When the (100) surface of RbLiWO4 (I-4) (14.4 Å film) is calculated with DFT-HSE06, the surface formation energy is 0.27 J/m2.
When the (100) surface of Ba3Sr3Mg2 (Immm) (8.9 Å film) is calculated with DFT-r2SCAN, the density of states N(E) averaged over approximately EF ± 0.2 eV is 1.229 states/eV per atom.
We ran DFT-HSE06 on the (11-20) Hf6InN surface (R-3) (12.6 Å thin film) (remark: doubtful: it includes the strain energy of another functional's geometry) and found that its surface formation energy is 2.09 J/m2.
When a (100) film of Ti2In5 (about 10 Å thick, with Zn for the outermost In) is calculated with DFT-HSE06 (remark: doubtful), the density of states N(E) averaged over approximately EF ± 0.2 eV is 0.388 states/eV per atom.